Calculated properties

Q: What does Slack's formula on r²SCAN's elastic constants give for Cs5SnP3 (P21/c)?
A: The lattice thermal conductivity at 300 K from the Slack model is 0.2 W m-1 K-1.